DFT results

CH3OH* dissociation into CH2OH* + H* on the Mo(321) surface at an acac coverage of 1.8 nm⁻², 1.67 nm² cell, acac: acetylacetonate by rev-vdW-DF2 (remark: this method missed its lab check on clean surfaces' barriers; the layer has a lower arrangement that the search missed) => activation energy (E_a) relative to the adsorbed reactant state 0.74 eV, transition-state energy relative to the separately adsorbed products 1.40 eV
dissociation of adsorbed RuH2(PF3)4 into adsorbed RuH(PF3)4 and H on O-precovered Ru(0001) (7.5 O atoms per nm²), slab area 1.59 × 10⁻¹⁴ cm² per cell by rev-vdW-DF2 (remark: this method missed its lab check on clean surfaces' barriers; an adsorbed state may be short-lived; it may split as it lands) => activation energy (E_a) relative to the adsorbed reactant state 0.53 eV
CH2CHC* → CHCHC* + H* on η2-CuAl(001) (Al/Cu-terminated, axis convention b < c < a) by r²SCAN+rVV10//rev-vdW-DF2 (remark: the same calculation in rev-vdW-DF2 missed its lab check) => activation energy (E_a) relative to the adsorbed reactant state 1.39 eV
SiI2N(C(CH3)(NCH3))(CH3)(ads) → Me-amd(ads) + SiI2(ads) on NiSi(010) with Ni/Si termination (axes b < a < c), Me-amd: N,N'-dimethylacetamidinate by optB88-vdW//rev-vdW-DF2 (remark: the same calculation in rev-vdW-DF2 missed its lab check) => activation energy (E_a) relative to the adsorbed reactant state 1.00 eV
the reaction cyclo[C(CHCO)CHCHCHCH]* → cyclo[C(CH)CHCHCHCH]* + CO* on Rh(100) by rev-vdW-DF2 (remark: this method missed its lab check) => activation energy (E_a) relative to the adsorbed reactant state 0.54 eV
the reaction CH3CH(CH3)OH* → CH3CH(CH3)O* + H* on Ir(111) precovered with 7.8 CO per nm², 1.03 nm² cell by rev-vdW-DF2 (remark: this method missed its lab check on clean surfaces' barriers; the layer rearranges into a higher form than its reference, and a lower one may exist) => activation energy (E_a) relative to the adsorbed reactant state 0.77 eV, coverage-induced shift of the transition-state energy from its clean-surface value, both relative to the gas phase 0.42 eV
reaction TaH2Cp2* → TaHCp2* + H* on N-terminated ε-TaN(10-11) by rev-vdW-DF2 (remark: this method missed its lab check; an adsorbate's ring lies on the surface, and has nearly left its metal) => activation energy (E_a) relative to the adsorbed reactant state 0.25 eV
ligand elimination from Al(N(CH3)2)3* to Al(N(CH3)2)2* + N(CH3)2* on the CH2CHCH2-covered (3.0 per nm²) Al/Ni-terminated (110) face of NiAl, slab area 1.64 × 10⁻¹⁴ cm² per cell by r²SCAN+rVV10//rev-vdW-DF2 (remark: the same calculation in rev-vdW-DF2 missed its lab check on clean surfaces' barriers; the layer rearranges into a higher form than its reference, and a lower one may exist) => activation energy (E_a) relative to the adsorbed reactant state 0.92 eV, transition-state energy referenced to the vapour-phase reactant -0.70 eV, coverage-induced shift of the transition-state energy from its clean-surface value, both relative to the gas phase 1.31 eV
reaction Ti(N(CH3)2)2Cl2* → Ti(CH3NCH2)(N(CH3)2)Cl2* + H* on Al-terminated Al3Ti(110) precovered with 17.1 H per nm², slab area 1.4 × 10⁻¹⁴ cm² per cell by optB88-vdW//rev-vdW-DF2 (remark: the same calculation in rev-vdW-DF2 missed its lab check on clean surfaces' barriers; the layer rearranges into a higher form than its reference, and a lower one may exist; the barrier may be far too high, as the path may not begin at the reactant's lowest pose; the search may have missed a lower arrangement of the layer; the barrier may be too low, as DFT didn't follow the whole path) => activation energy (E_a) relative to the adsorbed reactant state 1.32 eV
reaction Pt(CH3)2(CO)2* → Pt(CH2)(CH3)(CO)2* + H* on Si-terminated PtSi(011) (axes b < a < c) precovered with 2.5 H per nm², slab area 1.58 × 10⁻¹⁴ cm² per cell by rev-vdW-DF2 (remark: this method missed its lab check on clean surfaces' barriers; it may split as it lands) => activation energy (E_a) relative to the adsorbed reactant state 1.34 eV
reaction Al(dmap)(CH3)* → Al(CH3)* + dmap* on Al/Cu-terminated θ-CuAl2(101), dmap: 1-dimethylamino-2-propoxide by optB88-vdW//rev-vdW-DF2 (remark: the same calculation in rev-vdW-DF2 missed its lab check) => activation energy (E_a) relative to the adsorbed reactant state 1.42 eV
the reaction Ti(CH3)2Cp2* → Ti(cyclo[CCHCHCHCH])(CH3)2(Cp)* + H* on Si/Ti-terminated Ti5Si3(0001) by r²SCAN+rVV10//rev-vdW-DF2 (remark: the same calculation in rev-vdW-DF2 missed its lab check; run without spin, with rev-vdW-DF2's change with spin added; the program warned about an electronic state; the barrier may be too low, as DFT didn't follow the whole path) => activation energy (E_a) relative to the adsorbed reactant state 0.54 eV, transition-state energy referenced to the vapour-phase reactant -1.38 eV
the reaction Mo(PF3)5* → Mo(PF3)4* + PF3* on Mo/Si-terminated tetragonal MoSi2(110) by RPBE//rev-vdW-DF2 (remark: only an estimate, as no saddle converged) => activation energy (E_a) relative to the adsorbed reactant state 0.47 eV
reaction Si3H8* → SiH3SiHSiH3* + H* on Si-terminated NiSi2(111) precovered with 1.7 PF3 per nm², slab area 1.15 × 10⁻¹⁴ cm² per cell by optB88-vdW//rev-vdW-DF2 (remark: the same calculation in rev-vdW-DF2 missed its lab check on clean surfaces' barriers) => activation energy (E_a) relative to the adsorbed reactant state 0.68 eV, transition-state energy referenced to the vapour-phase reactant -0.09 eV
the reaction SiH3Cl* → SiH3* + Cl* on Si-terminated tetragonal WSi2(112) precovered with 8.0 Cl per nm², 1.24 nm² cell by r²SCAN+rVV10//rev-vdW-DF2 (remark: the same calculation in rev-vdW-DF2 missed its lab check on clean surfaces' barriers; the surface itself rearranges; the layer has a lower arrangement that the search missed; may include a further rebuilding of the surface) => activation energy (E_a) relative to the adsorbed reactant state 2.27 eV
reaction Mo(cyclo[CCHCHCHCH])* → Mo* + cyclo[CCHCHCHCH]* on Mo/N-terminated β-Mo2N(001) by RPBE//rev-vdW-DF2 (remark: DFT didn't follow the whole path) => activation energy (E_a) relative to the adsorbed reactant state 1.42 eV
reaction Sc(Me-amd)Cp2* → Sc(cyclo[CCHCHCHCH])(Me-amd)(Cp)* + H* on Al/Sc-terminated Al3Sc(111) precovered with 6.9 CH3 per nm², 2.03 nm² cell, Me-amd: N,N'-dimethylacetamidinate by rev-vdW-DF2 (remark: this method missed its lab check on clean surfaces' barriers) => activation energy (E_a) relative to the adsorbed reactant state 1.96 eV, transition-state energy referenced to the vapour-phase reactant 1.28 eV
SiC(CH3)(NCH3)2* → Me-amd* + Si* on the Ni(111) surface, Me-amd: N,N'-dimethylacetamidinate by optB88-vdW//rev-vdW-DF2 (remark: the same calculation in rev-vdW-DF2 missed its lab check; the saddle has no imaginary mode on a rigid slab) => activation energy (E_a) relative to the adsorbed reactant state 0.11 eV
reaction HfHCpCl2* → HfHCpCl* + Cl* on Hf/N-terminated HfN(100) by rev-vdW-DF2 (remark: this method missed its lab check) => activation energy (E_a) relative to the adsorbed reactant state 0.35 eV
elementary step Al(acac)(CH3)2* → Al(CH3)2* + acac* on Co(0001), acac: acetylacetonate by r²SCAN+rVV10//rev-vdW-DF2 (remark: the same calculation in rev-vdW-DF2 missed its lab check; its magnetic state may differ from rev-vdW-DF2's; a lower path, on which other bonds change too, may exist; only an estimate, as no saddle converged; further bonds break past the saddle) => activation energy (E_a) relative to the adsorbed reactant state 1.36 eV, transition-state energy referenced to the vapour-phase reactant -0.15 eV
the reaction SiH4* → SiH3* + H* on Ru/Si-terminated CsCl-type RuSi(110) precovered with 3.1 PF3 per nm², 0.97 nm² cell by r²SCAN+rVV10//rev-vdW-DF2 (remark: the same calculation in rev-vdW-DF2 missed its lab check on clean surfaces' barriers) => activation energy (E_a) relative to the adsorbed reactant state 0.29 eV, transition-state energy relative to the separately adsorbed products 0.52 eV, transition-state energy referenced to the vapour-phase reactant -1.09 eV, coverage-induced shift of the transition-state energy from its clean-surface value, both relative to the gas phase 0.24 eV
the reaction cyclo[CH(SiI2)CHCHCHCH]* → cyclo[CH(SiI)CHCHCHCH]* + I* on Si-terminated ZrSi2(021) (axes c < a < b) by optB88-vdW//rev-vdW-DF2 (remark: the same calculation in rev-vdW-DF2 missed its lab check; the saddle is mainly another motion than the bond's breaking) => activation energy (E_a) relative to the adsorbed reactant state 0.13 eV
reaction Pt(CH3)2(cod)* → Pt(CH3)(cod)* + CH3* on Pt(111), cod: 1,5-cyclooctadiene by optB88-vdW//rev-vdW-DF2 (remark: the same calculation in rev-vdW-DF2 missed its lab check; it probably has a faster way to split) => activation energy (E_a) relative to the adsorbed reactant state 0.64 eV, transition-state energy referenced to the vapour-phase reactant -1.55 eV
reaction Ti(N(CH3)2)2Cl2* → Ti(N(CH3)2)Cl2* + N(CH3)2* on Al-terminated γ-TiAl(110) precovered with 5.8 C2H5 per nm², slab area 1.37 × 10⁻¹⁴ cm² per cell by RPBE//rev-vdW-DF2 (remark: the surface itself rearranges; may include the slab's own magnetism; the layer rearranges into a higher form than its reference, and a lower one may exist; may include a further rebuilding of the surface; only an estimate, as no saddle converged; the reactant is unbound in this method, so this means little) => activation energy (E_a) relative to the adsorbed reactant state 4.55 eV
SiH3CH3(ads) → CH3(ads) + SiH3(ads) on Mo3Si(110) (Si termination, Si precoverage 8.9 nm⁻²), slab area 1.35 × 10⁻¹⁴ cm² per cell by RPBE//rev-vdW-DF2 (remark: the surface itself rearranges; the reactant is unbound in this method, so this means little) => activation energy (E_a) relative to the adsorbed reactant state 1.65 eV
the reaction Co(CH2CHCH2)(CO)3* → Co(CO)3* + CH2CHCH2* on Si-terminated CoSi2(111) precovered with 6.1 I per nm², 1.49 nm² cell by optB88-vdW//rev-vdW-DF2 (remark: the same calculation in rev-vdW-DF2 missed its lab check on clean surfaces' barriers; the barrier may be far too high, as the path may not begin at the reactant's lowest pose; the layer rearranges into a higher form than its reference, and a lower one may exist; the search may have missed a lower arrangement of the layer; a lower path may have been missed) => activation energy (E_a) relative to the adsorbed reactant state 2.14 eV, transition-state energy referenced to the vapour-phase reactant 1.54 eV
reaction Ru(dmbd)(CO)3* → Ru(CH3C(CH2)C(CH2)CH2)(CO)3* + H* on Al-terminated RuAl(100) precovered with 16.1 H per nm², 1.61 nm² cell, dmbd: 2,3-dimethylbutadiene by r²SCAN+rVV10//rev-vdW-DF2 (remark: the same calculation in rev-vdW-DF2 missed its lab check on clean surfaces' barriers) => activation energy (E_a) relative to the adsorbed reactant state 1.09 eV, transition-state energy referenced to the vapour-phase reactant -1.71 eV, coverage-induced shift of the transition-state energy from its clean-surface value, both relative to the gas phase -1.24 eV
reaction Co(Me-amd)2* → Co(CH3NC(CH3)NCH2)(Me-amd)* + H* on Co/Si-terminated CoSi(100) precovered with 2.6 Me-amd per nm², 1.56 nm² cell, Me-amd: N,N'-dimethylacetamidinate by r²SCAN+rVV10//rev-vdW-DF2 (remark: the same calculation in rev-vdW-DF2 missed its lab check on clean surfaces' barriers; the surface itself rearranges; the energy of spin polarization is rev-vdW-DF2's; the layer rearranges into a higher form than its reference, and a lower one may exist; the slab's lower magnetic state isn't used; may be bound too weakly, as this method favours another spin) => activation energy (E_a) relative to the adsorbed reactant state 0.69 eV
the reaction Al(acac)I2* → Al(acac)I* + I* on Al/Ir-terminated IrAl(110), acac: acetylacetonate by optB88-vdW//rev-vdW-DF2 (remark: the same calculation in rev-vdW-DF2 missed its lab check) => activation energy (E_a) relative to the adsorbed reactant state 0.12 eV, transition-state energy referenced to the vapour-phase reactant -2.19 eV
the reaction NH3* → NH2* + H* on Si-terminated Mo5Si3(110) by optB88-vdW//rev-vdW-DF2 (remark: the same calculation in rev-vdW-DF2 missed its lab check) => activation energy (E_a) relative to the adsorbed reactant state 0.92 eV, transition-state energy referenced to the vapour-phase reactant 0.00 eV
surface reaction CH2CH2N(CH2)CH2_ads → CH2CH2NCH2_ads + CH2_ads on Ni2Al3(10-11), Al termination by optB88-vdW//rev-vdW-DF2 (remark: the same calculation in rev-vdW-DF2 missed its lab check) => activation energy (E_a) relative to the adsorbed reactant state 1.47 eV